DFT results

formula, method, remark, "reaction energy E_rxn, non-interacting separate adsorbates [eV]"
decomposition of chemisorbed or physisorbed Ti(NH2)I2 to surface-bound Ti(NH2)I and I on N/Ti-terminated TiN(100), r²SCAN+rVV10//rev-vdW-DF2, this method puts whole depositions too far uphill, 0.52